Computed values

* KCo2Se2 [I4/mmm]: MS-PBEl (remark: doubtful: it relaxed to a cell whose proportions differ from the given one's by over 8%) net magnetization 0.93 μB per atom
* BiVCl6 [R-3, no. 148], +2% uniaxial strain along [0001]: r2SCAN+SOC net magnetization 0.25 μB per atom